Computed values

Formula  Space group  Case  Functional  Remark  Result
O substituting for N near the interface of Al<sub>2</sub>O<sub>3</sub> on GaN(0001)  -  d = 0.9 Å into GaN, interface 1: Ga-polar GaN(0001)/Al<sub>2</sub>O<sub>3</sub>  HISS  one site in one model; a metastable level in HSE06; the same calculation in HSE06 missed its lab check  trap energy E<sub>T</sub> − E<sub>V</sub> for the 0/-1 transition, with respect to the GaN valence band 3.40 eV
surface formed when 10.2 Cl atoms per nm² are added to clean Si(100) with p(2×2) dimer buckling  -  recoil ejection of Si from the surface, kick along the outward normal to the Si atom and not to its ligands, which has 1 Si-Si and 3 Si-Cl bonds to the surface or its ligands and lies 1.03 Å below the highest atom, 1.18 nm² cell at 0 K, one trajectory after a recoil of 4.316 eV, the departing fragment being the kicked atoms with any ligands that hung on them, less any that have broken away  r2SCAN molecular dynamics  -  kinetic energy associated with the fragment's normal velocity at 50.89 fs 0.70 eV
rutile SnO<sub>2</sub>  -  Zn–vacancy defect pair (ZnSn–VO), spin-1/2 center with charge +1, near-Cs symmetry  r2SCAN on HSE06 geometries  -  total oxygen spin population 1.02 electrons; total tin spin population -0.02 electrons; total zinc spin population -0.01 electrons
a-In-Zn-O (cation ratio In:Zn = 2:1)  -  O atom (bonded to 3 In and 1 Zn; 3.76 Å from the defect) at an O vacancy holding one H (charge +1; as H on metal; the missing O was bonded to 2 In and 2 Zn; nearest metals Zn at 2.2 Å, Zn at 2.3 Å, In at 2.3 Å, In at 2.6 Å and In at 3.0 Å)  HSE06 on r2SCAN geometries  such values missed their lab check; a learned potential made the glass  ¹⁷O quadrupole coupling C_Q (eQV_zz/h) -3.75 MHz
reaction H2* + Cl* → HCl* + H* on Si-terminated CoSi2(111) precovered with 9.9 Cl per nm²  -  slab area 1.12 × 10⁻¹⁴ cm² per cell  r2SCAN+rVV10//rev-vdW-DF2  the same calculation in rev-vdW-DF2 missed its lab check on clean surfaces' barriers; the surface itself rearranges; the layer rearranges into a lower form than its reference; the layer has a lower arrangement that the search missed; the barrier may be too high, as the path starts above the reactants' lowest state; may include a further rebuilding of the surface  E<sub>a</sub> relative to separately adsorbed reactants 1.88 eV; reverse activation energy relative to the separately adsorbed products 2.09 eV
Cl-passivated Ge(001)-(2×1)  -  reaction SiH4(g) + Cl* → SiH3* + HCl(g) (exchange with a surface group; the two bonds swap partners) at a surface Sn atom next to Ge, slab model with a 2.56 nm² lateral cell  transition-state theory on ωB97M-V//r2SCAN+rVV10 with a CCSD(T) cluster correction  not checked against measurements  log10 of the reaction rate per free site in s⁻¹ from the gas at 1 Torr and 300 °C -11.2; log10 of the reaction rate per free site in s⁻¹ from the gas at 1 Torr and 400 °C -9.0; log10 of the reaction rate per free site in s⁻¹ from the gas at 1 Torr and 500 °C -7.4; log10 k<sub>ads</sub>→TS (k in s⁻¹) at 300 °C -3.3
PtAl<sub>2</sub>  Fm-3m  unsupported (110) film with a thickness of 2.92 nm, made, 14 atomic layers thick, [1-10] transport direction, T = 300 K  RPBE on rescaled r2SCAN geometries  not checked against measurements  ballistic conductance divided by width (G<sub>b</sub>/W) 25.8 G₀/nm; ballistic conductance normalised to cross-sectional area 0.676 ×10¹⁵ S/m²; per-area ballistic conductance ratio (G/A)/(G/A)_bulk 0.781; CRTA conductivity divided by the bulk value at identical τ 0.642
HfN  Fm-3m  free-standing 0.45 nm thick (100) film, 2 atomic layers, 300 K, current along [001]  r2SCAN  not checked against measurements  ballistic conductance divided by width (G<sub>b</sub>/W) 7.31 G₀/nm; ballistic conductance normalised to cross-sectional area 1.26 ×10¹⁵ S/m²; per-area ballistic conductance ratio (G/A)/(G/A)_bulk 1.17; CRTA conductivity divided by the bulk value at identical τ 0.815
GaAlAs<sub>2</sub> in the P-4m2 structure with 3.12% substitution of As by S (6.8×10²⁰ cm⁻³)  -  periodically doped ordered alloy, neutral impurities, r2SCAN cell parameters from before doping, excluding SOC  LAK on r2SCAN geometries  not checked against measurements; the sampled k-points may miss some valleys  electron Fermi energy (E<sub>F</sub> − E<sub>c</sub>) with the donors replaced by host atoms and their electrons compensated by jellium 0.388 eV
initially bare TiN(100), after adding 8.4 Cl per nm²  -  one impact of a neutral 25 eV Ar atom, normally incident, aimed 1.36 Å from Cl at height 2.2 Å and 1.01 Å from N at depth 0.3 Å, substrate temperature 0 K, depths relative to the highest substrate atom, negative above it  r2SCAN molecular dynamics  one trajectory, not a mean  kinetic energy (KE) of the bombarding particle after 41 fs 13.68 eV; kinetic energy (KE) of the bombarding particle after 50.6 fs 8.14 eV; kinetic energy (KE) of the bombarding particle after 56.1 fs 3.89 eV; kinetic energy (KE) of the bombarding particle after 67.5 fs 1.34 eV; kinetic energy (KE) of the bombarding particle after 114.2 fs 2.11 eV; kinetic energy (KE) of the bombarding particle after 153.5 fs 2.55 eV
monoclinic HfO<sub>2</sub>  P2<sub>1</sub>/c  S–Zr defect pair (SO–ZrHf), charge +1, spin 1/2, on the O site with 3 Hf at a mean 2.08 Å, about C1 symmetry, nucleus: O with 3 Hf at 2.16 to 2.27 Å and 1 Zr at 2.23 Å, 2.82 Å from the atom with the most spin  PBEsol on HSE06 geometries  this charge is never the stable one  isotropic part of the ¹⁷O hyperfine tensor -13.8 MHz; ¹⁷O anisotropic HFCC A<sub>aniso</sub> (A∥ = A<sub>iso</sub> + 2A_aniso) -8.46 MHz; ¹⁷O quadrupole coupling constant -0.59 MHz; net unpaired spin inside the atomic Voronoi polyhedron 0.058 electrons
glassy Hf<sub>2</sub>Si<sub>2</sub>O<sub>5</sub>N<sub>2</sub>  -  reaction Hf-O + HBr → Hf-Br + H-O of one molecule with one Hf-O bond, single representative site, d(Hf–O) = 2.27 Å, attacked Hf coordination: 5 O + 2 N, leaving O coordination: 3 Hf, ∠Hf–O–Hf = 101° and 106° to the breaking bond  r2SCAN+rVV10  this method missed its lab check on reaction energies; a learned potential made the glass; other bonds change too; the search is unsure in glasses with a metal; the molecule falls apart with no barrier; the attacked bond doesn't fully break  ΔG<sub>rxn</sub> (25 °C, each gas at 1 bar) 2.68 eV; ΔG<sub>rxn</sub> (400 °C, each gas at 1 bar) 3.30 eV; ΔG<sub>rxn</sub> (900 °C, each gas at 1 bar) 4.11 eV
amorphous In-Ga-Zn oxide (In:Ga:Zn = 2:3:1)  -  In atom (bonded to 5 O at 2.09 to 2.23 Å), defect-free, quenched sample 7  LAK on r2SCAN geometries  such values missed their lab check, which had only other elements; a learned potential made the glass  nuclear quadrupole interaction constant C_Q(¹¹⁵In) 271 MHz
low-cristobalite SiO<sub>2</sub>(101) (single-silanol coverage: 4.9 nm⁻²)  -  gain peak (mostly the O-H stretch of OH bonded to Ru) in the infrared difference spectrum (after less before, reacting groups only, field normal to the surface, 20 cm-1 line width) of the step O-Ru(C5H5)* + H2O → O-Ru(OH)* + CpH (earlier: RuCp2 binds at O-H and loses Cp as CpH), computational cell 1.6 nm² in area  r2SCAN+rVV10  such values missed their lab check in r2SCAN+rVV10; the product may have lower forms  harmonic vibrational wavenumber ν̃ 3727 cm^-1
polar Pca2₁ phase of Hf<sub>0.75</sub>Zr<sub>0.25</sub>O<sub>2</sub> with 3.12 cat.% Ca and compensating vacancies on 1.56% of O sites  -  zero stress, one Hf<sub>23</sub>Zr<sub>8</sub>CaO<sub>63</sub> SQS supercell, coherent switching path through the t-phase  LDA  the same calculation in r2SCAN+rVV10 missed its lab check; real films switch at far lower fields  ideal coercive field from the steepest point of the switching energy profile, forward 11.5 MV/cm; intrinsic coercive field from the maximum slope of the switching path, backward 10.8 MV/cm
a-Ga-Zn-O (cation ratio Ga:Zn = 2:1)  -  O atom (bonded to 2 Ga and 2 Zn; 3.01 Å from the defect) at an O vacancy (charge 0; the missing O was bonded to 2 Ga and 1 Zn; nearest metals Ga at 1.5 Å, Ga at 1.6 Å, Zn at 1.6 Å, Zn at 3.7 Å and Ga at 3.8 Å)  HSE06 on r2SCAN geometries  such values missed their lab check; a learned potential made the glass  ¹⁷O quadrupole coupling C_Q (eQV_zz/h) 5.02 MHz
reaction IrO(EtCp)* → IrO* + (EtCp)* on Ir(100)  -  -  RPBE//rev-vdW-DF2  an adsorbate's ring lies on the surface, and has nearly left its metal  activation energy from the adsorbed reactant 0.23 eV
grain-boundary Ni in fcc Cu (Σ9 asymmetric tilt, planes (111)/(-1-15), axis [1-10])  -  Cu substitutional site, 3.4 Å off the boundary plane, 1 solute/1.00 nm²  r2SCAN  this method missed its lab check  segregation energy ΔE<sub>seg</sub> from a bulk Cu substitutional site (negative if bound) 0.02 eV
Pd<sub>3</sub>Be  Cmcm  (010)-oriented single crystal, current in the (010) plane at 90° to [100], completely diffuse boundary scattering at the surfaces  r2SCAN + a Boltzmann size-effect model  not checked against measurements; its bulk resistivity comes from a calculation that missed its lab check  thin-film resistivity at 295 K and 5 nm thickness 17.0 μΩ cm; thin-film resistivity at 295 K and 10 nm thickness 13.7 μΩ cm; thin-film resistivity at 295 K and 20 nm thickness 11.2 μΩ cm
cyclo[CH(SiH<sub>3</sub>)CHCHCHCH] on Ni/Si-terminated NiSi(010) (b < a < c)  -  -  rev-vdW-DF2  -  maximum C-C bond length within the adsorbate 1.55 Å
Si<sub>46</sub>N<sub>32</sub>C<sub>26</sub>H<sub>28</sub> model of a-SiCN:H at 21 at% H  -  one NH3 molecule, at one cell's bottleneck, in a ring of 7 Si, 2 C and 5 N atoms, centred 1.33 Å from the nearest atom of the undisturbed glass, closest contact H to H 1.70 Å  r2SCAN+rVV10  not checked against measurements; the glass is a bond-switching model; bonds of the glass change; for the intact gas, which may also react with the glass; counted from a lower form of the glass; a lower path may be missing  E<sub>TS</sub> − E<sub>gas</sub> for permeation (TS: highest point of the easiest path through the glass, gas: free-gas reference state) 2.59 eV; E<sub>TS</sub> − E<sub>min</sub> for diffusion (TS: highest point of the easiest path through the glass, min: lowest-energy site) 3.47 eV; zero-point energy correction to the permeation barrier 0.14 eV
sapphire (Al<sub>2</sub>O<sub>3</sub>)  -  F–Zr defect pair (FO–ZrAl), charge -1, spin 1/2, about C1 symmetry, nucleus: Al with 5 O at 1.81 to 2.06 Å, 2.67 Å from the atom with the most spin  DD-PBE0 on HSE06 geometries  -  e²qQ/h of ²⁷Al -9.81 MHz; net unpaired spin inside the atomic Voronoi polyhedron 0.070 electrons
MgZn7Se8  F-43m  Pt on Mg's site, an ordered alloy  HSE06  -  zero-phonon energy for hole capture at a centre of charge -1 1.73 eV; reorganization energy for hole capture by the q = -1 defect 0.23 eV; mean phonon energy ħω for hole capture at q = -1 22 meV; lower limit of the Huang-Rhys parameter for hole capture at q = -1 10.7; classical barrier ΔE<sub>b</sub> for non-radiative hole capture in the -1 charge state 2.39 eV; photoluminescence peak energy for radiative recombination of a valence-band hole with the defect in charge state -1 1.49 eV
reaction NiCpN* → NiN* + (Cp)* on Al-terminated Ni2Al3(10-11)  -  -  harmonic transition-state theory on RPBE//rev-vdW-DF2  the surface itself rearranges; only an estimate, as no saddle converged; further bonds break past the saddle  log10 of the forward rate constant in s⁻¹ at 200 °C 2.4; log10 of the forward rate constant in s⁻¹ at 300 °C 4.2; log10 of the forward rate constant in s⁻¹ at 400 °C 5.5; log10(k<sub>rev</sub>/s⁻¹) at 300 °C, per site at unit coverages 10.4